Fe₃Si₄ (C2/m)
functional: PBEsol+DMFT
largest lasting moment of a d shell in the paramagnet: 0.980 μB
largest instantaneous moment of a d shell: 1.869 μB
mass enhancement of the quasiparticles: 1.946

MnRhTe, slab cut parallel to the (110) plane, thickness t ≈ 11 Å (ordered-cell indices), Ni substitution at the outermost Mn sites
functional: PBEsol+DMFT
largest lasting moment of a d shell in the paramagnet: 3.821 μB
largest instantaneous moment of a d shell: 3.931 μB

CGaMnTi (P-6m2)
functional: PBEsol+DMFT
largest lasting moment of a d shell in the paramagnet: 1.051 μB
largest instantaneous moment of a d shell: 2.195 μB

AgAuCoSn₂ (P3m1), (11-20) surface, 8.7 Å thin film
functional: PBEsol+DMFT
largest lasting moment of a d shell in the paramagnet: 1.143 μB
largest instantaneous moment of a d shell: 1.649 μB
mass enhancement of the quasiparticles: 2.193

LuNOV (P4/mmm), neutral missing O atom, calculated in a cell of 32 atoms
functional: PBEsol+DMFT
largest lasting moment of a d shell in the paramagnet: 2.835 μB
largest instantaneous moment of a d shell: 2.975 μB

CoCu₄Pt₃ (P-1)
functional: PBEsol+DMFT
largest lasting moment of a d shell in the paramagnet: 1.543 μB
largest instantaneous moment of a d shell: 1.843 μB
mass enhancement of the quasiparticles: 3.494

CrRh2Sn (I4/mmm), neutral Cr vacancy, 32-atom cell
functional: PBEsol+DMFT
largest lasting moment of a d shell in the paramagnet: 3.472 μB
largest instantaneous moment of a d shell: 3.716 μB

Fe₅Hf₆Rh (C2/m), Ta substitutional on Hf (next to 6 Fe, 6 Hf and 2 Rh), 1 of 12 replaced
functional: PBEsol+DMFT
largest lasting moment of a d shell in the paramagnet: 0.412 μB
largest instantaneous moment of a d shell: 1.705 μB